Calculated properties

Sn4GeTe5 (No. 79) / DFT (LDA) / calculated lowest direct bandgap: 0.640 eV
GeO2 (germanium oxide) (No. 12) / SOGGA / calculated lowest direct bandgap: 2.482 eV [experiment: GeO2 (rutile, P42/mnm): band gap 4.68 eV]